With DFT-r2SCAN, we obtain for Co8TaTi3 in P-4m2 (remark: doubtful: it includes the strain energy of another functional's geometry) an enthalpy of formation of -0.18 eV/atom.
With rSCAN, we obtain for SnLi4SiS6 in P1 (remark: doubtful: it includes the strain energy of another functional's geometry) an enthalpy of formation of -1.13 eV/atom.
Calculations on AgCaGe2 in Pnma with DFT (LDA) (remark: doubtful: it includes the strain energy of another functional's geometry) yield an enthalpy of formation of -0.42 eV/atom.
With DFT (LDA), we obtain for Al2Pd in Fm-3m (remark: doubtful: it includes the strain energy of another functional's geometry) an enthalpy of formation of -0.65 eV/atom.